Computed values

PBEsol gives CuPd8 (I4/mmm, No. 139) a frequency of the lowest Γ-point optical mode (negative values denote imaginary frequencies) of 121.2 cm⁻¹.